Computed values

Formula & Symmetry & Case & Functional & Remark & Result \\
\hline
tetragonal AgLaSi & I4$_{1}$md & keeping the LaZnSi lattice & MACE-MPA-0 (machine-learned potential) & without LO-TO splitting & top zone-centre optical mode 319 cm^-1 \\
rhombohedral GeO$_{6}$SiSn$_{2}$ & R3 & - & vdW-DF-cx & - & calculated lowest direct bandgap 3.053 eV \\